DFT results

DFT-HSE06 gives AlGaIn2P2Sb2 (P1) (remark: doubtful: it includes the strain energy of another functional's geometry) a ΔE_mix vs. I-4 In2GaAlP4 and I-4 In2GaAlSb4 of 31.23 meV/atom.